Calculated properties

Task: estimate the r2SCAN+rVV10 result for a C atom (bonded to H, 2 C and Ru, and to Hf of the surface; one of 2 alike) of intact adsorbed RuCp2 on bare m-HfO2(001) surface (adsorption density 0.95 nm⁻²) (remark: the surface is metastable, as it has a lower form; a bond of the surface opens).
Answer: interatomic distance between bonded C and H atoms 1.08 Å, shortest C–C bond length 1.43 Å, longest C–C bond length 1.47 Å, interatomic distance between bonded C and Ru atoms 2.15 Å, carbon–hafnium bond distance to the surface 2.67 Å and vertical distance above the highest heavy atom of the adsorbate-free surface 1.7 Å

Task: estimate the r2SCAN+rVV10 result for a C atom (in C2H6In; bonded to 3 H and In; C-In 2.15 Å) of reacted InMe3 (split into C2H6In (on F and O) and CH3 (on Zn)) on wurtzite ZnO(10-10) fluorinated to 11.9 F/nm² (adsorption density 0.75 nm⁻²) (remark: the surface is metastable, as it has a lower form; other products may be lower).
Answer: interatomic distance between bonded C and H atoms 1.09 Å and vertical distance above the highest heavy atom of the adsorbate-free surface 0.6 Å

Q: What does PBEsol at r2SCAN's lattice give for a H–C defect pair (H_i–C_i) in diamond (carbon) (Cs geometry, charge q = 0)?
A: The d(C–H) at the defect is 1.029 Å.

Q: What does r2SCAN+rVV10 give for a C atom (in C9H24N3Zr; bonded to 3 H and C; one of 3 alike) of the adsorbed product of the step O-H* + Zr(NEtMe)4 → O-Zr(NEtMe)3* + HNEtMe on hydroxylated m-ZrO2(001) slab with 7.5 bridge-bonded OH per nm² of surface (adsorption density 0.93 nm⁻²) (remark: the product may have lower forms)?
A: The interatomic distance between bonded C and H atoms is 1.09 Å, the bonded C–C distance is 1.53 Å and the vertical distance above the highest heavy atom of the adsorbate-free surface is 2.7 Å.

Task: estimate the r2SCAN+rVV10 result for a C atom (bonded to 3 H and Al; C-Al 1.95 Å) of intact adsorbed AlMe3 on F–Si(100)(2×1) with one Si–F bond per dimer atom (adsorption density 0.85 nm⁻²) (remark: at best metastable, as a reacted form is lower).
Answer: interatomic distance between bonded C and H atoms 1.09 Å and vertical distance above the highest heavy atom of the adsorbate-free surface 3.0 Å

Q: What does r2SCAN+rVV10 give for a C atom (bonded to H, O and 2 C) of intact adsorbed AlMe2(OiPr) on bare Cu(111) (coverage 0.67 per nm²)?
A: The interatomic distance between bonded C and H atoms is 1.10 Å, the interatomic distance between bonded C and O atoms is 1.43 Å, the bonded C–C distance is 1.51 Å and the vertical distance above the highest heavy atom of the adsorbate-free surface is 3.3 Å.

Task: estimate the r2SCAN+rVV10 result for a C atom (in C3H7Si; bonded to 3 H and Si) of reacted SiMe3Cl (split into C3H7Si (on Ti), 2 × H (on Ti) and Cl (on Ti)) on Ti(0001) (clean surface) (adsorption density 0.84 nm⁻²) (remark: other products may be lower).
Answer: interatomic distance between bonded C and H atoms 1.09 Å, interatomic distance between bonded C and Si atoms 1.88 Å and vertical distance above the highest heavy atom of the adsorbate-free surface 3.7 Å

Q: What does r2SCAN+rVV10 give for a C atom (in C3H9Pt; bonded to 3 H and Pt; C-Pt 2.13 Å; one of 2 alike) of reacted Pt(MeCp)Me3 (split into C3H9Pt (on Al) and C6H7 (on Al)) on Al(111) (clean surface) (adsorption density 0.91 nm⁻²) (remark: other products may be lower)?
A: The interatomic distance between bonded C and H atoms is 1.09 Å and the vertical distance above the highest heavy atom of the adsorbate-free surface is 2.4 Å.

Task: estimate the r2SCAN+rVV10 result for a C atom (in C6H15O3Ti; bonded to H, O and 2 C; one of 2 alike) of the adsorbed product of the step O-Ti(OiPr)3* + H2O → O-Ti(OH)(OiPr)2* + iPrOH (earlier: Ti(OiPr)4 binds at O-H and loses OiPr as iPrOH) on amorphous Ta2O5 with 4.7 OH per nm² (coverage 0.79 per nm²) (remark: one small patch, and a learned potential made the glass; the surface is metastable, as it has a lower form; the product may have lower forms).
Answer: interatomic distance between bonded C and H atoms 1.10 Å, interatomic distance between bonded C and O atoms 1.43 Å, bonded C–C distance 1.52 Å and vertical distance above the highest heavy atom of the adsorbate-free surface 0.8 Å

Q: What does r2SCAN+rVV10 give for a C atom (in C2H6FSi; bonded to 3 H and Si) of reacted SiMe3F (split into C2H6FSi (on Mo) and CH3 (on Mo)) on Mo(110) (clean surface) (adsorption density 0.89 nm⁻²) (remark: other products may be lower)?
A: The interatomic distance between bonded C and H atoms is 1.09 Å, the interatomic distance between bonded C and Si atoms is 1.88 Å and the vertical distance above the highest heavy atom of the adsorbate-free surface is 3.9 Å.

Task: estimate the r2SCAN+rVV10 result for a C atom (bonded to H, 2 C and Zr) of intact adsorbed ZrCp(NMe2)3 on bare β-Si3N4(0001) (coverage 0.67 per nm²) (remark: the surface is metastable, as it has a lower form; partly dissociated, with a bond stretched by over 18%).
Answer: interatomic distance between bonded C and H atoms 1.10 Å, bonded C–C distance 1.47 Å, interatomic distance between bonded C and Zr atoms 2.54 Å and vertical distance above the highest heavy atom of the adsorbate-free surface 3.5 Å

Q: What does r2SCAN+rVV10 give for a C atom (bonded to H and 2 C, and to W of the surface) of intact adsorbed ZrCp(NMe2)3 on bare W(110) (coverage 0.88 per nm²) (remark: partly dissociated, with a bond stretched by over 18%)?
A: The interatomic distance between bonded C and H atoms is 1.08 Å, the shortest C–C bond length is 1.47 Å, the longest C–C bond length is 1.49 Å, the carbon–tungsten bond distance to the surface is 2.13 Å and the vertical distance above the highest heavy atom of the adsorbate-free surface is 2.1 Å.

Q: What does r2SCAN+rVV10 give for a C atom (in C2H8NSi; bonded to 3 H and N; one of 2 alike) of reacted SiH3(NMe2) (split into C2H8NSi (on Al and N) and H (on Al)) on bare (10-10) face of AlN (adsorption density 1.08 nm⁻²) (remark: other products may be lower)?
A: The interatomic distance between bonded C and H atoms is 1.09 Å, the interatomic distance between bonded C and N atoms is 1.49 Å and the vertical distance above the highest heavy atom of the adsorbate-free surface is 2.5 Å.

Q: What does r2SCAN+rVV10 give for a C atom (in C12H35HfN4; bonded to 3 H and C; one of 4 alike) of reacted Hf(NEtMe)4 (turned into C12H35HfN4 (with H3 from the slab, on O)) on TiN(111) slab capped by a complete O plane in place of the next N plane, with one O–H bond per three capping O atoms (adsorption density 0.62 nm⁻²) (remark: an idealized termination; other products may be lower)?
A: The interatomic distance between bonded C and H atoms is 1.09 Å, the bonded C–C distance is 1.51 Å and the vertical distance above the highest heavy atom of the adsorbate-free surface is 3.0 Å.

Task: estimate the r2SCAN+rVV10 result for a C atom (in C7H20NSi, which has no bond to the surface; bonded to 3 H and Si; C-Si 1.87 Å) of reacted SiMe3(NEt2) (turned into C7H20NSi (with H from the slab, with no bond to the surface)) on OH-terminated anatase TiO2(001) (4.7 terminal OH nm⁻²) (adsorption density 0.78 nm⁻²) (remark: the real surface's full reconstruction is left out; other products may be lower).
Answer: interatomic distance between bonded C and H atoms 1.09 Å and vertical distance above the highest heavy atom of the adsorbate-free surface 4.5 Å

Task: estimate the r2SCAN+rVV10 result for a C atom (bonded to 3 H and Ga; one of 3 alike) of intact adsorbed GaMe3 on clean (100) surface of germanium with p(2×2) ordering of buckled dimers (adsorption density 0.78 nm⁻²) (remark: at best metastable, as a reacted form is lower).
Answer: interatomic distance between bonded C and H atoms 1.09 Å, interatomic distance between bonded C and Ga atoms 1.99 Å and vertical distance above the highest heavy atom of the adsorbate-free surface 1.8 Å

Q: What does r2SCAN+rVV10 give for a C atom (in CH3O3S; bonded to 3 H and S) of the adsorbed product of the step OH* + MeSO3H → O3SMe* + H2O on hydroxyl-terminated beta-Ga2O3 (010) surface carrying 5.8 OH/nm² at terminal sites and 5.8 OH/nm² at bridging sites (adsorption density 0.73 nm⁻²) (remark: the product may have lower forms)?
A: The interatomic distance between bonded C and H atoms is 1.09 Å, the interatomic distance between bonded C and S atoms is 1.76 Å and the vertical distance above the highest heavy atom of the adsorbate-free surface is 2.0 Å.

Q: What does r2SCAN+rVV10 give for a C atom (bonded to H and 2 C; one of 2 alike) of intact adsorbed MgCp2 on bare (110) face of GaAs (adsorption density 0.74 nm⁻²) (remark: partly dissociated, with a bond stretched by over 18%)?
A: The interatomic distance between bonded C and H atoms is 1.08 Å, the shortest C–C bond length is 1.38 Å, the longest C–C bond length is 1.44 Å and the vertical distance above the highest heavy atom of the adsorbate-free surface is 2.0 Å.

Q: What does r2SCAN+rVV10 give for a C atom (in a molecule with no bond to the surface; bonded to H and 2 C; one of 5 alike) of intact adsorbed PhSH on hydroxylated α-Al2O3(0001) (15.3 bridging OH/nm²) (adsorption density 0.73 nm⁻²)?
A: The interatomic distance between bonded C and H atoms is 1.08 Å, the shortest C–C bond length is 1.39 Å, the longest C–C bond length is 1.40 Å and the vertical distance above the highest heavy atom of the adsorbate-free surface is 3.1 Å.

Q: What does r2SCAN+rVV10 give for a C atom (in C2H6N; bonded to 3 H and N; one of 2 alike) of the adsorbed product of the step SiMe3(NMe2) → SiMe3* + NMe2* on Au(111) (clean surface) (adsorption density 0.86 nm⁻²) (remark: the real surface's full reconstruction is left out; the product may have lower forms)?
A: The interatomic distance between bonded C and H atoms is 1.10 Å, the interatomic distance between bonded C and N atoms is 1.46 Å and the vertical distance above the highest heavy atom of the adsorbate-free surface is 2.7 Å.

Q: What does r2SCAN+rVV10 give for a C atom (in C11H20O2; bonded to H and 2 C) of reacted 2,2,6,6-tetramethyl-3,5-heptanedione (enol) (turned into C12H23O2 (with CH3 from the slab, on Si)) on amorphous SiO2 with 2.1 OSiMe3 and 2.1 OH per nm² (coverage 0.69 per nm²) (remark: one small patch, and a learned potential made the glass; the surface is metastable, as it has a lower form; other products may be lower)?
A: The interatomic distance between bonded C and H atoms is 1.08 Å, the shortest C–C bond length is 1.34 Å, the longest C–C bond length is 1.51 Å and the vertical distance above the highest heavy atom of the adsorbate-free surface is 1.7 Å.

Q: What does r2SCAN+rVV10 give for a C atom (in a molecule with no bond to the surface; bonded to H, 2 C and Ru; one of 8 alike) of intact adsorbed Ru(EtCp)2 on Ru(0001)-(1×1)-H with H in all fcc hollows (adsorption density 0.99 nm⁻²)?
A: The interatomic distance between bonded C and H atoms is 1.08 Å, the bonded C–C distance is 1.43 Å, the interatomic distance between bonded C and Ru atoms is 2.18 Å and the vertical distance above the highest heavy atom of the adsorbate-free surface is 6.1 Å.